Task: estimate the revPBE result for trigonal SnTi2Sr3O9 in P-3m1, trigonal (remark: doubtful: it includes the strain energy of another functional's geometry).
Answer: heat of formation -2.6 eV atom⁻¹

Q: What does PET-MAD-S 1.6 (machine-learned potential) give for monoclinic PtTaTe4 in P2/m, monoclinic (remark: doubtful: it includes the strain energy of another functional's geometry)?
A: The heat of formation is -0.3 eV atom⁻¹.

Q: What does PBE+D3(BJ) give for SnSSe in P63mc?
A: The heat of formation is -0.2 eV atom⁻¹.

Q: What does LDA give for tetragonal cupric oxide in P4_2/mmc, tetragonal?
A: The heat of formation is -0.8 eV atom⁻¹.
In the lab, CuO (C2/c) shows a formation enthalpy of -155 kJ/mol, or -0.803 eV/atom (298 K, rounded value given as exercise data).

Q: What does rev-vdW-DF2 give for AsGe2BiSe5 in P3m1?
A: The heat of formation is -0.2 eV atom⁻¹.

Q: What does r²SCAN give for trigonal Zn2CdMgO4 in P3m1, trigonal (remark: doubtful: it includes the strain energy of another functional's geometry)?
A: The heat of formation is -1.8 eV atom⁻¹.

Q: What does PBEsol give for orthorhombic TiNbN in Pmn2_1, orthorhombic?
A: The heat of formation is -1.4 eV atom⁻¹.

Task: estimate the SevenNet-l3i5 (machine-learned potential) result for monoclinic W2GeSi3 in Pm, monoclinic.
Answer: heat of formation -0.2 eV atom⁻¹

Task: estimate the PBE result for HfTi3S8 in I-42m.
Answer: heat of formation -1.1 eV atom⁻¹

Q: What does PBE give for monoclinic Bi4Pd4SrBa in C2/m, monoclinic?
A: The heat of formation is -0.6 eV atom⁻¹.

Task: estimate the r²SCAN result for cubic TaPb2ScO6.
Answer: heat of formation -2.6 eV atom⁻¹

Task: estimate the PBE result for hexagonal Ni9Li5As7 in P-6, hexagonal.
Answer: heat of formation -0.5 eV atom⁻¹

Q: What does PBEsol give for In3Ag5O4 in Pm?
A: The heat of formation is -0.4 eV atom⁻¹.

Task: estimate the WC result for alpha-lead tin fluoride (remark: doubtful: it includes the strain energy of another functional's geometry).
Answer: heat of formation -2.3 eV atom⁻¹

Task: estimate the vdW-DF2 result for rhombohedral FeNi in R-3m, rhombohedral.
Answer: heat of formation 0.0 eV atom⁻¹

Task: estimate the AM05 result for tetragonal tungsten trioxide in P4/nmm, tetragonal.
Answer: heat of formation -2.2 eV atom⁻¹
As measured, WO3 (P21/c) has a formation enthalpy of -195.7 kcal/mol (298 K).